First-principles data

An O vacancy holding one H (charge 0; as H on metal; the missing O was bonded to 3 In and 1 Ga; nearest metals Ga at 2.1 Å, In at 2.5 Å, In at 2.7 Å, In at 3.2 Å and In at 3.2 Å) in amorphous oxide of In and Ga in the atomic ratio 1:1 was studied in hybrid DFT (HSE06) (remark: not checked against measurements; a learned potential made the glass), where its energy relative to the mean of the two neighbouring charge states (positive if this form is never stable) equals 0.99 eV. the gas-phase oxidative addition RhCl(CO)2 + GeH4 → RhH(GeH3)Cl(CO)2 was studied in ωB97M-V//ωB97X-D3(BJ) (remark: this method missed its lab check on transition metals' reaction enthalpies), where its reaction enthalpy at 298 K equals -79.9 kJ/mol, its Gibbs energy of reaction at 100 °C and 1 bar equals -26.2 kJ/mol, its Gibbs energy of reaction at 200 °C and 1 bar equals -11.2 kJ/mol, its Gibbs energy of reaction at 300 °C and 1 bar equals 3.7 kJ/mol and its Gibbs energy of reaction at 400 °C and 1 bar equals 18.5 kJ/mol. cation-codoped polar orthorhombic HfO2 containing Ca (6.25% of cation sites) and Ta (12.5% of cation sites) (stress-free, one quasi-random Hf26Ta4Ca2O64 cell, uniform polarization reversal with the polar and spacer layers swapping roles) was studied in DFT (r2SCAN) (remark: the same calculation in r2SCAN+rVV10 missed its lab check; real films switch at far lower fields), where its intrinsic coercive field from the path's steepest slope (forward) equals 10.6 MV/cm and its intrinsic coercive field from the path's steepest slope (backward) equals 16.4 MV/cm. the reaction Mo((CH3)3CN)2(N(CH3)2)2* → Mo((CH3)3CN)2(N(CH3)2)* + N(CH3)2* on Si-terminated tetragonal MoSi2(112) precovered with 3.6 I per nm² (1.65 nm² cell) was studied in rev-vdW-DF2 (remark: this method missed its lab check on clean surfaces' barriers; no saddle was found on the path), where its energy of the proposed path's top above the adsorbed reactant equals 0.95 eV. the reaction EtCpH* → (EtCp)* + H* on Si-terminated NiSi2(111) precovered with 13.0 Si per nm² (1.15 nm² cell, EtCpH: 1-ethylcyclopentadiene) was studied in RPBE//rev-vdW-DF2 (remark: the surface itself rearranges; the barrier may be too high, as the path starts above the reactants' lowest state), where its activation barrier from the adsorbed reactant equals 1.21 eV. Ru-site Ga in amorphous Ru37Ta37N26 (mean over sites) was studied in RPBE on r²SCAN geometries (remark: not checked against measurements; a learned potential made the glass; only 2 sites gave a value), where its substitution energy (against bulk Ga and bulk Ru) equals -0.15 eV. Within DFT (r2SCAN), a copper–calcium defect pair (Cu_i–Ca_Hf) in m-hafnia (charge -3) (remark: such values missed their lab check) is found to have an initial-state O 1s binding-energy shift from the perfect crystal (one atom 1.7 Å from the defect's centre) of -0.57 eV, an initial-state O 1s binding-energy shift from the perfect crystal (one atom 1.8 Å from the defect's centre) of -0.96 eV, an initial-state O 1s binding-energy shift from the perfect crystal (one atom 2.5 Å from the defect's centre) of -0.97 eV, an initial-state O 1s binding-energy shift from the perfect crystal (one atom 2.7 Å from the defect's centre) of -0.91 eV, an initial-state O 1s binding-energy shift from the perfect crystal (one atom 2.9 Å from the defect's centre) of -0.85 eV and an initial-state O 1s binding-energy shift from the perfect crystal (one atom 3.0 Å from the defect's centre) of -0.43 eV. A chromium interstitial (Cr_i) in cubic zinc sulphide was studied in r²SCAN with HSE06 band edges (remark: a lower state may be missing; a further charge may be stable), where its lowest stable charge equals 0.00 e. Within PBEsol on HSE06 geometries, a vacancy–germanium defect pair (Va_C–Ge_C) in diamond (carbon) (charge +1, spin 1/2, about C2h symmetry, nucleus: C with 3 C at 1.51 to 1.53 Å and 1 Ge at 2.02 Å, with the most spin, mean of 2 alike) is found to have an isotropic ¹³C hyperfine coupling a of 60.8 MHz, an axial ¹³C hyperfine coupling b (A∥ = a + 2b) of 21.4 MHz and a net spin on the atom (in its Voronoi cell) of 0.185 electrons. [VO(H3SiO4)(OH)(H2O)3]⁺(aq) + H4SiO4(aq) ⇌ [VO(H3SiO4)2(H2O)3]⁺(aq) + H2O (ligand, in any protonation state: silicate) was studied in PBE0-D3(BJ)/SMD//B3LYP-D4 with no outer waters (remark: not checked against measurements, and ωB97M-V/SMD's mean absolute error on binding constants is 9.3 log units), where its log10 of the equilibrium constant at 25 °C equals -0.2. An O atom (bonded to 2 In and 1 Ga; 3.88 Å from the defect) at interstitial H (charge -1; as a hydroxyl; nearest metals Ga at 2.5 Å, Ga at 2.5 Å, Ga at 2.5 Å, Ga at 2.6 Å and In at 2.8 Å) in amorphous oxide of In and Ga in the atomic ratio 1:2 was studied in HSE06 on r²SCAN geometries (remark: such values missed their lab check; a learned potential made the glass; metals trap two of the electrons, and in HSE06 such forms are almost never as stable as charge +1; includes a lasting rearrangement of the glass), where its quadrupole coupling C_Q of ¹⁷O equals 4.44 MHz. Si–Si bond rupture in aqueous medium with HF as the etching species (silicon represented by the cluster SiF3–Si(OH)3) (3 further explicit waters, etchant at 1 mol/L, associative path) was studied in PBE0-D3(BJ)/SMD//B3LYP-D4 (remark: this method missed its lab check), where its Gibbs energy barrier at 25 °C (largest rise from the reactants or any minimum reached first, even off the path) equals 100.9 kJ/mol and its log10 of the Eyring rate per bond in s⁻¹ (25 °C, 1 mol/L of etchant) equals -4.9. Within DFT (r2SCAN), an O atom (bonded to 2 In and 1 Zn; 3.77 Å from the defect) at two interstitial H from a split H2 (charge 0; as one H on metal and a hydroxyl; the metals nearest to either H are Zn at 1.7 Å, Zn at 1.8 Å, Zn at 2.2 Å, In at 2.6 Å and In at 2.8 Å) in amorphous indium gallium zinc oxide with an atomic ratio of In:Ga:Zn = 2:1:3 (remark: such values missed their lab check; a learned potential made the glass; the sign means little, as η is near 1) is found to have a quadrupole coupling C_Q of ¹⁷O of 4.58 MHz and a field-gradient asymmetry η of 0.92. the reaction SiN(CH3)2* + H* → HN(CH3)2* + Si* on Co/Si-terminated CoSi2(110) was studied in rev-vdW-DF2 (remark: not checked against measurements), where its reaction energy (each species adsorbed separately) equals 0.31 eV. Within hybrid DFT (HSE06), a titanium interstitial (Ti_i) in C-type lanthana (with the pure elements as reservoirs) (remark: a lower state may be missing; a hybrid suits this metal reservoir poorly; not checked against measurements) is found to have a formation energy with Fermi level at valence band top (charge 0) of 2.74 eV. the reaction Al(C2H5)2(dmap)* → Al(C2H5)2* + dmap* on Al/Cu-terminated θ-CuAl2(101) (dmap: 1-dimethylamino-2-propoxide) was studied in harmonic transition-state theory on rev-vdW-DF2 (remark: this method missed its lab check on barriers), where its log10 of the forward rate constant in s⁻¹ (200 °C) equals 5.1, its log10 of the forward rate constant in s⁻¹ (300 °C) equals 6.3, its log10 of the forward rate constant in s⁻¹ (400 °C) equals 7.3, its log10 of the backward rate constant in s⁻¹ (300 °C, per site at unit coverages) equals 6.7 and its log10 of the reaction probability per collision from the gas (300 °C) equals 0.0.